First-principles data

MoSi2 (I4/mmm), Ta on Mo's site; RPBE (remark: not checked against measurements); E$_{f}$ − E$_{f}$,min for Ta sites, Mo-rich limit bounded by zero native defect formation energy: 1.52 eV; E$_{f}$ − E$_{f}$,min for Ta sites, Si-rich limit bounded by zero native defect formation energy: 0.00 eV; formation energy above that of the most favorable Ta site, for chemical potentials at the middle of their allowed range: 0.00 eV
copper dialuminide (CuAl$_{2}$) (I4/mcm, #140), Ta substitutional on Al; RPBE (remark: not checked against measurements); E$_{f}$ − E$_{f}$,min for Ta sites, Cu-rich limit bounded by zero native defect formation energy: 0.00 eV; E$_{f}$ − E$_{f}$,min for Ta sites, Al-rich limit bounded by zero native defect formation energy: 0.00 eV; formation energy above that of the most favorable Ta site, for chemical potentials at the middle of their allowed range: 0.00 eV